Calculated properties

amorphous indium-zinc oxide (5:1 In:Zn), O atom (bonded to 1 In and 2 Zn; 2.65 Å from the defect) at interstitial H (charge -1; as a hydroxyl; nearest metals Zn at 2.4 Å, Zn at 2.5 Å, In at 2.7 Å, In at 2.7 Å and In at 3.5 Å); LAK on r²SCAN geometries (remark: such values missed their lab check; a learned potential made the glass; it may ionize in a larger cell; metals trap two of the electrons, and in HSE06 such forms are almost never as stable as charge +1; includes a lasting rearrangement of the glass); ¹⁷O quadrupole coupling constant (C_Q) 4.33 MHz
a-InGaZnO (In:Ga:Zn = 10:1:1), O atom (bonded to 2 In and 1 Ga; 2.76 Å from the defect) at an O vacancy holding two H (charge +2; as one H on metal and a hydroxyl; the missing O was bonded to 3 In; nearest metals In at 1.8 Å, In at 2.3 Å, In at 2.3 Å, In at 3.2 Å and In at 3.6 Å); LAK on r²SCAN geometries (remark: such values missed their lab check; a learned potential made the glass); ¹⁷O quadrupole coupling constant (C_Q) 5.74 MHz